According to r2SCAN, LaIr$_{3}$B$_{2}$ (space group P6/mmm, no. 191) has a mass density of 14.70 g cm⁻³, a signed distance to the hull of all other phases (positive above) of 31 meV atom⁻¹, a cohesive energy per atom of 6.99 eV atom⁻¹ and a Fermi-level density of states of 0.31 per eV per atom.

According to r2SCAN+rVV10, rhombohedral Sb2Te3 (space group R-3m) has a bulk modulus of 31 GPa. Experiment gives it a bulk modulus of 44.8 GPa (single crystal).